Calculated properties

Q: What does r2SCAN, for the best-conducting or the mean polarisation give for LaAg4Si2 (Cmmm)?
A: The lowest plasmon resonance energy (max-conductivity or avg. polarization) is 11.77 eV.

Q: What does r2SCAN, for the best-conducting or the mean polarisation give for tetragonal Rh-In-Al compound Rh5InAl4 (P4/mmm) (remark: above a zero of ε1 at 2.06 eV that is too damped to count)?
A: The lowest plasmon resonance energy (max-conductivity or avg. polarization) is 19.34 eV.

Task: estimate the r2SCAN, for the best-conducting or the mean polarisation result for tetragonal C1 Cr2 La1 Si2 (P4/mmm) (remark: above a zero of ε1 at 0.35 eV that is too damped to count).
Answer: lowest plasmon resonance energy (max-conductivity or avg. polarization) 16.09 eV

Q: What does r2SCAN, for the best-conducting or the mean polarisation give for 1T'-TaTe2 (C2/m) (remark: above a zero of ε1 at 1.57 eV that is too damped to count)?
A: The lowest plasmon resonance energy (max-conductivity or avg. polarization) is 18.88 eV.

Task: estimate the r2SCAN, for the best-conducting or the mean polarisation result for rhombohedral Ti-Ni compound Ti6Ni7 (R-3m).
Answer: lowest plasmon resonance energy (max-conductivity or avg. polarization) 10.47 eV

Q: What does r2SCAN+rVV10, for the best-conducting or the mean polarisation give for tetragonal Sb1 Sn5 Te4 (I4/mmm) (remark: above a zero of ε1 at 0.38 eV that is too damped to count)?
A: The lowest plasmon resonance energy (max-conductivity or avg. polarization) is 14.85 eV.

Task: estimate the r2SCAN+rVV10, for the best-conducting or the mean polarisation result for hexagonal Ti-Cu-Sn compound TiCuSn (P63mc) (remark: above a zero of ε1 at 0.66 eV that is too damped to count).
Answer: lowest plasmon resonance energy (max-conductivity or avg. polarization) 15.36 eV

Task: estimate the PBEsol, for the best-conducting or the mean polarisation result for trigonal zirconium tantalum carbide (ZrTa2C3) (P-3m1) (wavelength: 633, thickness: 10) (remark: above a zero of ε1 at 2.15 eV that is too damped to count).
Answer: lowest plasmon resonance energy (max-conductivity or avg. polarization) 21.69 eV

Q: What does r2SCAN, for the best-conducting or the mean polarisation give for orthorhombic lanthanum nickel germanide (LaNiGe2) (Cmcm) (remark: above a zero of ε1 at 1.77 eV that is too damped to count)?
A: The lowest plasmon resonance energy (max-conductivity or avg. polarization) is 14.96 eV.

Q: What does PBEsol, for the best-conducting or the mean polarisation give for tetragonal La4 Sb1 Te2 (I-42d) (wavelength: 633, thickness: 10) (remark: above a zero of ε1 at 0.11 eV that is too damped to count)?
A: The lowest plasmon resonance energy (max-conductivity or avg. polarization) is 1.97 eV.

Task: estimate the r2SCAN, for the best-conducting or the mean polarisation result for orthorhombic copper manganese sulfide (Cu2MnS3) (Fdd2).
Answer: lowest plasmon resonance energy (max-conductivity or avg. polarization) 1.72 eV

Q: What does r2SCAN, for the best-conducting or the mean polarisation give for tetragonal Sc-Ru-Sn compound ScRuSn (I4/mmm) (remark: above a zero of ε1 at 0.74 eV that is too damped to count)?
A: The lowest plasmon resonance energy (max-conductivity or avg. polarization) is 14.26 eV.